amorphous Al0.72Si0.28O1.28N0.24 | r²SCAN with HSE06's shift (remark: a learned potential made the glass) | calculated Tauc gap energy E_T 5.28 eV | refractive index at a wavelength of 633 nm 1.702
amorphous Hf43La31Al26 oxynitride with 31% N | r²SCAN with HSE06's shift (remark: a learned potential made the glass) | calculated Tauc gap energy E_T 3.74 eV | refractive index at a wavelength of 633 nm 2.185